DFT results

crystal, space group, method, result
Ga2Te5, I4/m, r2SCAN+rVV10, mean Bader basin volume (Ga) 16.7 Å³; mean Bader basin volume (Te) 37.3 Å³
Mn₂FeZnN, P4/mmm, r2SCAN meta-GGA, mean Bader basin volume (Mn) 11.3 Å³; mean Bader basin volume (Fe) 11.8 Å³; mean Bader basin volume (Zn) 15.4 Å³; mean Bader basin volume (N) 9.2 Å³